| Crystal | Symmetry | System | Theory | Remark | Result |
|---|---|---|---|---|---|
| hydroxylated wurtzite ZnO(0001), with 5.6 bridging OH per nm² | - | surface O atom (bonded to H and 2 Zn; 0.1 Å above the adsorbate-free surface's top heavy atom; one of 2 alike) beside the adsorbed product of the step O-H* + Sn(tBu)(NMe2)3 → O-Sn(tBu)(NMe2)2* + HNMe2, coverage 0.92 per nm² | r2SCAN ΔSCF on r2SCAN+rVV10 geometries | its lab check passed, but had no case like this; the slab has an unscreened polarization field; the product may have lower forms | final-state term of ΔE_B(O 1s) relative to the substrate peak 0.93 eV |
| MoF6* → MoF5* + F* on the Si-terminated Mo5Si3(110) surface | - | - | rev-vdW-DF2 | this method missed its lab check; the saddle is mainly another motion than the bond's breaking; further bonds break past the saddle | energy barrier for the surface reaction from the adsorbed initial state 0.47 eV; transition-state energy referenced to the vapor-phase reactant -1.07 eV |
| Al(CH3)BrCl* on Al-terminated D0₂₃ (tI16) ZrAl3(110) | - | - | optB88-vdW//rev-vdW-DF2 | the same calculation in rev-vdW-DF2 missed its lab check on binding energies | G_ads (harmonic), 10 Pa, 200 °C -0.64 eV; G_ads (harmonic), 10 Pa, 300 °C -0.37 eV; G_ads (harmonic), 10 Pa, 400 °C -0.10 eV |
| sapphire (aluminum(III) oxide) | - | Ge dopant on an Al site (Ge_Al), total magnetic moment 0 μB for q = -1 and 1 μB for q = -2 | HISS | one charge is never the lowest (negative U); this method missed its lab check | (2-/-) thermodynamic transition level above the valence band edge 8.42 eV; (2-/-) thermodynamic transition level below the conduction band edge 1.03 eV |
| amorphous In-Ga-Zn-O (In:Ga:Zn = 1:1:4) | - | O atom (bonded to 4 Zn; 2.98 Å from the defect) at interstitial H (charge +1; as a hydroxyl; nearest metals Zn at 2.4 Å, Ga at 2.4 Å, Zn at 2.6 Å, In at 2.7 Å and Ga at 2.8 Å) | HSE06 on r2SCAN geometries | such values missed their lab check; a learned potential made the glass; includes a lasting rearrangement of the glass | ¹⁷O NMR quadrupolar coupling parameter C_Q 2.00 MHz |
| the reaction CH3N(CH2)CHCH* → CH3N(CH)CHCH* + H* on Co/Si-terminated CoSi2(110) | - | - | RPBE//rev-vdW-DF2 | not checked against measurements | energy change of the surface reaction, each species adsorbed on its own -0.26 eV |
| amorphous In-Ga-O with In:Ga = 2:1 | - | O atom (bonded to 3 In and 1 Ga; 3.01 Å from the defect) at an O vacancy (charge +2; the missing O was bonded to 4 In; nearest metals In at 2.2 Å, In at 2.4 Å, In at 2.6 Å, In at 2.7 Å and In at 3.5 Å) | LAK on r2SCAN geometries | such values missed their lab check; a learned potential made the glass | ¹⁷O NMR quadrupolar coupling parameter C_Q 2.40 MHz |
| clean, distorted cubic TaN(100) surface | - | W atom (bonded to 5 Cl, and to N and 2 Ta of the surface) of intact adsorbed WCl5, areal coverage of 0.65 per square nanometer | r2SCAN+rVV10 | the thin slab distorts; the surface is metastable, as it has a lower form | d_min(W–Cl) 2.40 Å; longest W–Cl bond length 2.51 Å; adsorbate–surface W–N bond length 2.18 Å; adsorbate–surface W–Ta bond length 2.70 Å; height relative to the topmost heavy atom of the surface before adsorption 1.5 Å |
| amorphous In-Ga-Zn-O (In:Ga:Zn = 2:1:2) | - | nearest metal to an H on metal at an O vacancy holding one H (charge +1) | r2SCAN ΔSCF | not checked against measurements; a learned potential made the glass; without the cell's charged background, about 0.2 eV higher per unit of positive charge; some sites include a lasting rearrangement of the glass | Zn 2p BE shift vs. the defect-free film's Zn mean (average of 8 Zn sites) 0.40 eV; minimum Zn 2p core-level shift (CLS) across 8 Zn sites, referenced to the mean Zn binding energy in the defect-free film 0.07 eV; Zn 2p BE shift vs. the defect-free film's Zn mean (highest of 8 sites occupied by Zn) 0.68 eV |
| cubic diindium trioxide | - | erbium substituting for indium, In site with C2 symmetry, charge state +2 | DFT (PBEsol) | - | on-site force constant of Er along the softest direction 15.5 eV/Å²; intermediate principal on-site spring constant k_mid of erbium 19.9 eV/Å²; on-site force constant of Er along the stiffest direction 25.1 eV/Å² |
| carbon (C) | Fd-3m | substitutional Al neighboring substitutional Si (Al_C–Si_C), most stable geometry for each charge state | DFT (r2SCAN) | the pair may not be bound | (-/0) thermodynamic transition level above the valence band edge 2.66 eV; shift per unit pressure of the (0/-1) defect level measured from the valence band edge, E_T − E_V 11 meV/GPa; linear pressure coefficient of E_CBM − ε(0/-1) -6 meV/GPa |
| single H atom adsorbed on Ir(211) with 2.2 preadsorbed hexafluoroacetylacetonate ligands per nm² | - | 1.82 nm² cell, hfac: hexafluoroacetylacetonate | RPBE//rev-vdW-DF2 | the same calculation in rev-vdW-DF2 missed its lab check on clean surfaces; the clean surface's cell may differ in width | shift in adsorption energy vs. the clean surface (positive if weaker) 0.26 eV |
| amorphous Mo72Si18N10 | - | melt-quenched, atoms at rest | r2SCAN + Kubo-Greenwood on PBEsol geometries | this method missed its lab check on glasses; quenched so fast that a real film may be bonded otherwise; a learned potential made the glass | electrical resistivity in the T → 0 limit 142 μΩ-cm |
| a-SiO2 on a-InGaZnO4 (model 2) | - | O atom (bonded to 2 Si at 1.64 to 1.65 Å with an angle of 113°; 3.2 Å from the defect's centre; 5.2 Å into the amorphous SiO2 from the interface) at an O vacancy with added H (charge +1; 5.7 Å into the amorphous SiO2 from the interface) in a stack | HSE06 ΔSCF | atoms' shifts narrowly missed their lab check; one small model of the interface; includes this model's interface dipole | oxygen 1s binding energy minus its average over the interior of the amorphous InGaZnO4 lacking the defect 2.58 eV |
| zinc-blende GaAs | F-43m | Ga on As's site next to Te on As's site, in its lowest form at each charge | hybrid DFT (HSE06) | the spin is unsure | minimum eigenvalue of the elastic dipole tensor P(q = +1), electron chemical potential at the VBM (positive for a defect that expands the host) 4.2 eV; median eigenvalue of P_ij for q = +1 and E_F = E_v (positive = lattice expansion) 12.4 eV; largest principal value of the elastic dipole tensor in charge state +1 with the Fermi level at the VBM (positive for lattice expansion) 13.0 eV |
| niobium diboride (NbB2) | P6/mmm | Ir diffusing by the vacancy mechanism, substituting for Nb, as a complex with a vacant Nb site | RPBE on r2SCAN geometries | not checked against measurements; an upper bound; activation energies built on it missed their lab check | activation energy for migration within the (001) plane 4.41 eV; upper-bound activation energy for migration in three dimensions 7.36 eV; E_saddle,max (solute hops) − E_min (solute–vacancy pair) 1.49 eV |
| amorphous In-Ga-Zn-O (In:Ga:Zn = 1:2:1) | - | In atom (bonded to 6 O; 2.94 Å from the defect) at an O vacancy (charge 0; the missing O was bonded to 1 In and 2 Ga; nearest metals Ga at 1.5 Å, Ga at 1.8 Å, In at 2.9 Å, In at 2.9 Å and Zn at 3.2 Å) | DFT (r2SCAN) | such values missed their lab check, which had only other elements; a learned potential made the glass | ¹¹⁵In C_Q 204 MHz; quadrupolar asymmetry 0.78 |
| amorphous Ga-Zn-O with Ga:Zn = 2:1 | - | Ga atom (neighbours O at 1.89, 1.91, 1.92, 1.99 and 2.10 Å; nearest metal Zn at 2.73 Å; 3.94 Å from the defect) at an O vacancy (charge +2; the missing O was bonded to 2 Ga and 1 Zn; nearest metals Ga at 1.9 Å, Ga at 2.0 Å, Zn at 2.0 Å, Zn at 3.2 Å and Ga at 3.3 Å) | LAK on r2SCAN geometries | such values missed their lab check; a learned potential made the glass; includes a lasting rearrangement of the glass | quadrupole interaction constant C_Q of the ⁷¹Ga nucleus 24.8 MHz; quadrupolar asymmetry 0.51 |
| Al/Ir-terminated IrAl(110) with one outermost Al atom replaced by Sc | - | - | r2SCAN+rVV10 on rescaled rev-vdW-DF2 geometries | the same calculation in rev-vdW-DF2 missed its lab check on pure metals | Sc_Al defect formation energy with chemical potentials from solid Sc and solid Al -0.57 eV; segregation energy relative to the equivalent site 4.4 Å below the surface (negative if this site is favored) -0.62 eV |
| clean β-Si3N4(0001) surface | - | O atom (bonded to C, and to Si of the surface; accepting an H bond from O) of intact adsorbed hexafluoroacetylacetone (enol), areal coverage of 0.67 per square nanometer | r2SCAN ΔSCF on r2SCAN+rVV10 geometries | its lab check passed, but had no case like this; the surface is metastable, as it has a lower form; at best metastable, as a reacted form is lower | O 1s BE (vs. E_vac of the adsorbate-free surface, one-point calibration to experiment) 538.14 eV |
| amorphous In-Ga-Zn-O (In:Ga:Zn = 3:2:1) | - | O atom (bonded to 4 In at 2.14 to 2.18 Å), defect-free, melt-quenched sample 3 | LAK on r2SCAN geometries | such values missed their lab check; a learned potential made the glass | ¹⁷O NMR quadrupolar coupling parameter C_Q -2.51 MHz |
| the gas-phase ligand exchange AlHF2 + SiH4 → AlH2F + SiH3F | - | - | PBE0-D3(BJ)//ωB97X-D3(BJ) | not checked against measurements; the saddle lies below the separated products | H(TS) − H(separated reactants) at 298 K on the singlet (S = 0) surface 42.8 kJ mol⁻¹ |
| the reaction CH3CHCH2* → CH3CHCH* + H* on Al-terminated Ni2Al3(10-11) | - | - | rev-vdW-DF2 | this method missed its lab check | energy barrier for the surface reaction from the adsorbed initial state 1.28 eV; transition-state energy referenced to the vapor-phase reactant -0.29 eV |
| NH-terminated TiN(111) (1 ML of NH on the sites of the next N layer) | - | Si atom (in C4H13N2Si; bonded to H and 2 N, and to N of the surface) of the adsorbed product of the step N-H* + SiH(NMe2)3 → N-SiH(NMe2)2* + HNMe2, areal coverage of 1.08 per square nanometer | RPBE ΔSCF on r2SCAN+rVV10 geometries | its lab check passed, but had no case like this; an idealized termination; the product may have lower forms; the hole is probably overscreened in this small cell | E_B(Si 2p3/2) (E_F = 0, calibrated to one experimental line) 101.43 eV |
| monoclinic (P21/c) HfO2 with Mg on 6.25% of the cation sites and Mo on 6.25% of the cation sites | - | stress-free, one quasi-random Hf28Mg2Mo2O64 cell | r2SCAN+rVV10 | not checked against measurements | pseudocubic short-axis length 5.072 Å; intermediate pseudocubic lattice parameter 5.162 Å; largest pseudocubic lattice parameter 5.244 Å |
| amorphous GeO2 network | - | reaction Ge-O + CH3OH → Ge-OCH3 + H-O of one molecule with one Ge-O bond, for cleavage of one 1.77 Å bond selected for a low transition-state energy, where the attacked Ge has 4 O neighbors and the departing O has 2 Ge neighbors, with an Ge–O–Ge angle of 124° | PBE0-D3(BJ) on r2SCAN+rVV10 geometries | barely checked against measurements; a learned potential made the glass; probably about 0.2 eV too low, to judge by coupled cluster on molecules | TS energy (relative to the isolated molecule and bare glass) -0.07 eV |
| Sn solute at the Σ5(210)[001] STGB in bcc W | - | solute on the most highly compressed W site, 0.90 nm² of boundary per solute atom | DFT (r2SCAN) | this method missed its lab check | energy of the segregated solute minus that of the solute on a substitutional site in bulk W -0.35 eV |
| splitting of the silicon model compound Si(OH)3-SiH2SiH3 at the Si-Si bond by HF in water | - | explicit solvation by 3 further H2O, 1 mol dm⁻³ etchant, by an associative mechanism | LC-ωPBE-D3(BJ)/SMD//B3LYP-D4 | this method missed its lab check | activation free energy at 25 °C (largest rise from the reactants or any earlier minimum) 84.9 kJ mol⁻¹; log10 k (Eyring, per bond, k in s⁻¹, 25 °C, 1 M etchant) -2.1 |
| m-WO3(001)-supported Mo_2 cluster (bare support) | - | lowest-energy 3D or upright configuration | r2SCAN+rVV10 | an atom lies within the surface | minimum intra-cluster Mo-Mo bond length 2.16 Å; d_min to surface O 1.98 Å; sum of the Bader charges of the cluster atoms 2.09 e; total Hirshfeld spin moment of the cluster 1.1 μ_B; E_adh (vs. isolated cluster at its as-adsorbed geometry, positive if bound) 5.40 eV |
| wurtzite gallium mononitride | P63mc | Fe dopant on a Ga site neighboring a Ge dopant on a Ga site (Fe_Ga–Ge_Ga), charge 0, spin 2, about C1 symmetry, nucleus: Ga with 4 N at 1.92 to 1.96 Å, 3.15 Å from the atom with the most spin, the higher in isotropic coupling's size of 2 such | hybrid DFT (HSE06) | - | e²qQ/h for ⁶⁹Ga -8.36 MHz; η_EFG 0.10; integrated spin magnetization in the atom's Voronoi volume 0.007 electrons; net s-electron spin within the atom's projector augmented-wave sphere 0.002 electrons; p contribution to the site's PAW-sphere spin magnetisation 0.003 electrons; N_d↑ − N_d↓ in the atom's PAW sphere 0.002 electrons |
| zinc blende indium monoarsenide | - | Sn dopant on an As site (Sn_As), defect charge +1, spin moment 2 μ_B, concentration 1·10²⁰ cm⁻³, neglecting scattering by free electrons and holes | PBEsol (partly with r2SCAN force constants) + T-matrix and Boltzmann transport | the same calculation in r2SCAN missed its lab check on dopants that give free carriers; the defect's scattering is probably a little low; leaves out scattering by the defect's spin or reorientation; rough, as its electronic state depends on the k-points; the host's gap nearly or wholly closes in this functional | lattice thermal conductivity at room temperature with a boundary scattering length of 20 nm 2.32 W m-1 K-1; lattice thermal conductivity at room temperature with a boundary scattering length of 100 nm 4.17 W m-1 K-1; lattice thermal conductivity at room temperature with a boundary scattering length of 1000 nm 7.22 W m-1 K-1 |
| Y-doped polar orthorhombic HfO2 (Pca2₁) with Y on 6.25% of cation sites and charge-compensating vacancies on 1.56% of O sites | - | polar-phase (111) in-plane lattice, ε_∥ = -2%, this phase in its lowest-energy epitaxial orientation, single quasirandom Hf30Y2O63 supercell | r2SCAN+rVV10 | not checked against measurements | pseudocubic short-axis length 5.011 Å; intermediate pseudocubic lattice parameter 5.042 Å; largest pseudocubic lattice parameter 5.195 Å |